{"compound": "Mg₃Rh", "space_group": "Pmmn", "method": "r2SCAN meta-GGA", "ΔH_f [eV/atom]": -0.3}
{"compound": "Cs2Al2O3F2", "space_group": "C2/m", "method": "r2SCAN shifted to the HSE06 gap", "RI (long-wavelength limit)": 1.56, "high-frequency relative permittivity": 2.44, "589 nm refractive index": 1.57, "birefringence in the long-wavelength limit": 0.011, "Δn(589 nm)": 0.011, "Abbe value": 65}
{"compound": "Ca₂IrPtSn₄", "space_group": "Amm2", "method": "r2SCAN meta-GGA", "lightness in the CIE L*a*b* color space": 76, "CIE 1976 a* coordinate": -2, "b* (CIELAB color)": 1, "C*": 2}
{"compound": "La2Au3ZnAl4", "space_group": "P-4m2", "method": "r2SCAN meta-GGA", "principal EFG component V_zz at the La site [×10²¹ V/m²]": 6.84, "η_Q(La)": 0.24, "magnitude of C_Q(La) [MHz]": 34.1, "highest zero-field quadrupole resonance frequency of the La nuclei [MHz]": 7.26, "principal EFG component V_zz at the Zn site [×10²¹ V/m²]": -4.95, "η_Q(Zn)": 0.00}
{"compound": "KCoF6", "space_group": "R-3m", "method": "r2SCAN+U", "average Bader charge of K [e]": 0.93, "average Bader charge of Co [e]": 2.13, "average Bader charge of F [e]": -0.51}
{"compound": "Ti₅C₄O", "space_group": "Immm", "method": "r2SCAN meta-GGA", "volume per atom [A^3/atom]": 10}
{"compound": "zirconium silicon telluride", "space_group": "P4/nmm", "method": "HSE06 hybrid DFT", "calculated band gap E_g [eV]": 0.0}
{"compound": "CuTeSe₄", "space_group": "P2/c", "method": "r2SCAN+rVV10", "reflectance (λ = 450 nm) [%]": 43, "reflectance (λ = 550 nm) [%]": 44, "reflectance (λ = 633 nm) [%]": 46, "reflectance (λ = 650 nm) [%]": 46}
{"compound": "Sc₆Rh₂Ag", "space_group": "Immm", "method": "r2SCAN meta-GGA", "plasma frequency [eV]": 1.58, "rms electron group velocity at E_F [×10⁵ m/s]": 1.38, "ρλ [×10⁻¹⁶ Ω m²]": 29.7, "smallest principal plasma frequency [eV]": 1.32, "ω_p,max [eV]": 1.76, "product of resistivity and electron mean free path along the most favourable axis [×10⁻¹⁶ Ω m²]": 25.4}
{"compound": "Sc₂TiInC", "space_group": "P4/mmm", "method": "r2SCAN meta-GGA", "plasma frequency [eV]": 2.38, "rms electron group velocity at E_F [×10⁵ m/s]": 3.01, "ρλ [×10⁻¹⁶ Ω m²]": 26.5, "smallest principal plasma frequency [eV]": 2.31, "ω_p,max [eV]": 2.52, "product of resistivity and electron mean free path along the most favourable axis [×10⁻¹⁶ Ω m²]": 25.2}
{"compound": "Rb₃CeY₃Se₈", "space_group": "R-3m", "method": "r2SCAN+rVV10", "Rb 4p orbital occupancy per atom": 6.0, "barycentre of the filled part of the Rb 4p band referenced to the valence band edge E_v [eV]": -10.28, "Ce 5d orbital occupancy per atom": 2.1, "Ce 4f orbital occupancy per atom": 1.0, "barycentre of the filled part of the Ce 4f band referenced to the valence band edge E_v [eV]": -0.54, "Y 4d orbital occupancy per atom": 1.7}
{"compound": "CoCu2Al7", "space_group": "P4/mnc", "method": "r2SCAN meta-GGA", "shear elastic modulus [GPa]": 73.6, "elastic modulus (E) [GPa]": 184, "Poisson's ratio (μ)": 0.25, "crystal density [g/cm³]": 4.36, "modulus of hydrostatic compression [GPa]": 124, "universal elastic anisotropy index": 0.09}
{"compound": "WTcIr₂", "space_group": "Cmcm", "method": "r2SCAN meta-GGA", "calculated band gap E_g [eV]": 0.0}
{"compound": "Fe₃(PO₄)₄", "space_group": "P2₁/c", "method": "HSE06 hybrid DFT", "calculated band gap E_g [eV]": 0.4}
{"compound": "Sr₂PdAu", "space_group": "P2₁/m", "method": "r2SCAN meta-GGA", "partial DOS of Sr 4d states at E_F per eV and Sr atom": 0.39, "partial DOS of Pd 4d states at E_F per eV and Pd atom": 0.087, "partial DOS of Au 5d states at E_F per eV and Au atom": 0.031}
{"compound": "Cs₃Rb(TeO₃)₂", "space_group": "P-3m1", "method": "r2SCAN+rVV10", "conduction-band effective mass [mₑ]": 1.50}